DFT results

Q: What does HSE06 hybrid DFT give for Al2NP [P-4m2] (-2.4% uniaxial strain along [100]) (remark: doubtful: the average over energy may be far from the value at the Fermi level itself, and can even change the other way)?
A: The density of electronic states g(E) within roughly 0.2 eV on either side of the Fermi level is 0.059 states/eV per atom.

Q: What does AM05 give for PtNiGe2Si2 [R-3m]?
A: The density of electronic states g(E) within roughly 0.2 eV on either side of the Fermi level is 0.334 states/eV per atom.

Task: estimate the r2SCAN meta-GGA result for TaW7 [P4/mmm] (remark: doubtful).
Answer: density of electronic states g(E) within roughly 0.2 eV on either side of the Fermi level 0.339 states/eV per atom

Task: estimate the mBEEF result for Sc3Ge [Pm-3m].
Answer: density of electronic states g(E) within roughly 0.2 eV on either side of the Fermi level 1.860 states/eV per atom and avg. Fermi velocity vF 2.055 10⁵ m/s

Q: What does TPSS give for ZrIn2Si [I4/mmm]?
A: The density of electronic states g(E) within roughly 0.2 eV on either side of the Fermi level is 0.526 states/eV per atom and the avg. Fermi velocity vF is 5.338 10⁵ m/s.

Q: What does LAK give for AuAg [R-3m]?
A: The density of electronic states g(E) within roughly 0.2 eV on either side of the Fermi level is 0.277 states/eV per atom and the avg. Fermi velocity vF is 13.93 10⁵ m/s.

Q: What does HSE06 hybrid DFT give for TiNbNi2Zn2 [P-3m1] (uniaxial [1-100] strain of +2%)?
A: The density of electronic states g(E) within roughly 0.2 eV on either side of the Fermi level is 0.361 states/eV per atom, the E_strained − E_unstrained is 3.473 meV/atom and the tension-positive uniaxial stress is 4.081 GPa.

Q: What does DFT (PBEsol) give for LaTiPt2Zn [I-4m2] ((100)-plane biaxial strain: +2.25%)?
A: The density of electronic states g(E) within roughly 0.2 eV on either side of the Fermi level is 0.989 states/eV per atom, the E_strained − E_unstrained is 3.669 meV/atom and the average in-plane stress (σxx + σyy)/2 (tensile > 0) is 1.639 GPa.

Q: What does HISS give for VAu7 [Fm-3m]?
A: The density of electronic states g(E) within roughly 0.2 eV on either side of the Fermi level is 0.285 states/eV per atom, the electron spin polarization in an energy window around EF is -2.80 % and the maximum local spin moment is 2.691 μB.

Task: estimate the DFT (PBEsol) result for CoNiAl5 [Cm].
Answer: density of electronic states g(E) within roughly 0.2 eV on either side of the Fermi level 0.521 states/eV per atom, G_VRH 39.24 GPa, VRH Young's modulus 105.8 GPa, Hill-averaged Poisson ratio 0.347, longitudinal sound speed in the polycrystalline material 6.173 km s⁻¹ and transverse acoustic velocity vT in polycrystalline form 2.984 km s⁻¹

Task: estimate the DFT (PBEsol) result for Ti3Mo2Ni [P4/mmm].
Answer: density of electronic states g(E) within roughly 0.2 eV on either side of the Fermi level 1.020 states/eV per atom, G_VRH 37.43 GPa, VRH Young's modulus 105.0 GPa, elastic stiffness constant C11 247.4 GPa, elastic stiffness constant C12 162.8 GPa and elastic stiffness constant C13 128.7 GPa

Q: What does HSE03 give for V2InN [R-3m]?
A: The density of electronic states g(E) within roughly 0.2 eV on either side of the Fermi level is 0.730 states/eV per atom and the avg. Fermi velocity vF is 3.720 10⁵ m/s.

Q: What does optPBE-vdW give for HfIr2Cu [P4/mmm]?
A: The density of electronic states g(E) within roughly 0.2 eV on either side of the Fermi level is 0.851 states/eV per atom, the avg. Fermi velocity vF is 3.004 10⁵ m/s, the G_VRH is 99.14 GPa, the VRH Young's modulus is 258.7 GPa, the elastic stiffness constant C11 is 321.8 GPa and the elastic stiffness constant C12 is 155.6 GPa.

Task: estimate the vdW-DF3-opt1 result for LaPd3Si [P4mm].
Answer: density of electronic states g(E) within roughly 0.2 eV on either side of the Fermi level 0.579 states/eV per atom

Task: estimate the r2SCAN+rVV10 result for YMnPb [P6_3/mmc] (fixed ScMnPb cell).
Answer: density of electronic states g(E) within roughly 0.2 eV on either side of the Fermi level 0.715 states/eV per atom, electron spin polarization in an energy window around EF -44.36 % and maximum local spin moment 3.834 μB

Task: estimate the DFT-LDA result for Nb3Mo2Ru [P4/mmm] (fixed V3Mo2Ru cell).
Answer: density of electronic states g(E) within roughly 0.2 eV on either side of the Fermi level 0.585 states/eV per atom